Task: estimate the the study of a defect (r²SCAN, against HSE06's band edges) result for Sb(Te) in ordered BeTe0.75Se0.25 (space group P-4m2).
Answer: defect formation energy at mid-gap under the most favorable growth conditions 0.58 eV

Q: What does the study of a defect (r²SCAN, against HSE06's band edges) give for Ni(Ga) in Ag2Ga2SeS3 (space group C2)?
A: The defect formation energy at mid-gap under the most favorable growth conditions is 0.68 eV and the formation energy of the defect on its preferred site (Fermi level at midgap, most favourable chemical potentials) is 0.68 eV.

Task: estimate the the study of a defect (r²SCAN, against HSE06's band edges) result for interstitial Zn in monoclinic Lu2O3 (space group C2/m).
Answer: defect formation energy at mid-gap under the most favorable growth conditions 2.46 eV and energy to form the interstitial from its elemental reservoir at a mid-gap Fermi level 2.46 eV

Task: estimate the the study of a defect (r²SCAN, against HSE06's band edges) result for Cu(Al) in YAM (YAM).
Answer: defect formation energy at mid-gap under the most favorable growth conditions 0.73 eV

Task: estimate the the study of a defect (r²SCAN, against HSE06's band edges) result for Sb(Ti) in wurtzite-derived zinc titanium nitride.
Answer: defect formation energy at mid-gap under the most favorable growth conditions 1.13 eV

Task: estimate the the study of a defect (r²SCAN, against HSE06's band edges) result for Se(i) in CaO (calcium oxide).
Answer: defect formation energy at mid-gap under the most favorable growth conditions 5.82 eV and energy to form the interstitial from its elemental reservoir at a mid-gap Fermi level 5.76 eV

Q: What does the study of a defect (r²SCAN, against HSE06's band edges) give for Ni on Al's site in Al8SbAs7 (space group F-43m)?
A: The defect formation energy at mid-gap under the most favorable growth conditions is 2.24 eV and the formation energy of the defect on its preferred site (Fermi level at midgap, most favourable chemical potentials) is 2.24 eV.

Q: What does the study of a defect (r²SCAN, against HSE06's band edges) give for Pb(Bi) in Bi7Ta3O18 (space group C2/m)?
A: The defect formation energy at mid-gap under the most favorable growth conditions is -0.04 eV.

Task: estimate the the study of a defect (r²SCAN+rVV10, against HSE06's band edges) result for interstitial F in Sb8Se3S9 (space group P-1).
Answer: defect formation energy at mid-gap under the most favorable growth conditions 0.33 eV and energy to form the interstitial from its elemental reservoir at a mid-gap Fermi level -2.78 eV

Task: estimate the the study of a defect (r²SCAN+rVV10, against HSE06's band edges) result for Cu(i) in In2AlSb3 (space group I-4m2).
Answer: defect formation energy at mid-gap under the most favorable growth conditions 1.34 eV and energy to form the interstitial from its elemental reservoir at a mid-gap Fermi level 1.23 eV

Task: estimate the the study of a defect (r²SCAN, against HSE06's band edges) result for Y on Ti's site in Pb3ZrTi2O9 (space group Pmm2).
Answer: defect formation energy at mid-gap under the most favorable growth conditions 0.33 eV

Task: estimate the the study of a defect (r²SCAN+rVV10, against HSE06's band edges) result for interstitial Co in monoclinic GaTe (space group C2/m).
Answer: defect formation energy at mid-gap under the most favorable growth conditions 1.44 eV and energy to form the interstitial from its elemental reservoir at a mid-gap Fermi level 1.44 eV